| crystal | space group | case | method | remark | relative energy (rutile phase = 0) [meV/atom] |
|---|---|---|---|---|---|
| TaO2 | Fm-3m, #225 | - | WC | doubtful: it includes the strain energy of another functional's geometry | 244.1 |
| tetragonal PdF2 | - | initial symmetry Pnnm | HSE12s | doubtful: it includes the strain energy of another functional's geometry | 0.99 |